O4PtSn (space group Cmmm), (010) slab, thickness t = 6.6 Å; HSE06; E_vac − E_CBM 6.31 eV
In2S3 (space group I41/amd), Hg substituting for In (site 2 of 3), 1 in 16; r2SCAN; a 7.665 Å; unit-cell parameter c 32.84 Å; avg. dopant–NN distance (4 neighbors) 2.543 Å; ΔV_atom/V_atom 0.286 %